{"compound": "AcB4O6N", "space_group": "#31", "system": "(010) facet", "method": "DFT (r2SCAN)", "VBM depth below vacuum [eV]": 5.86}
{"compound": "Th2Ge", "space_group": "#140", "system": "(101) facet", "method": "DFT (r2SCAN)", "surface formation energy [J/m2]": 1.36}